Calculated properties

With r²SCAN with semicore states, we obtain for a Ga atom (bonded to 4 O at 1.82 to 1.88 Å) in amorphous Ga2O3 (defect-free, quenched sample 8) (remark: such values missed their lab check; a learned potential made the glass) a gallium-71 quadrupolar coupling C_Q of 13.2 MHz. Calculations on a Ga atom (bonded to 4 O; 3.43 Å from the defect) at interstitial H (charge -1; as H on metal; nearest metals Ga at 1.6 Å, Ga at 2.7 Å, Zn at 2.8 Å, Zn at 3.0 Å and Ga at 3.0 Å) in a-Ga-Zn-O (cation ratio Ga:Zn = 2:1) with r²SCAN (remark: such values missed their lab check; a learned potential made the glass; usually not the lowest form at this charge; includes a lasting rearrangement of the glass) yield a gallium-71 quadrupolar coupling C_Q of -14.9 MHz and an EFG asymmetry parameter η of 0.54.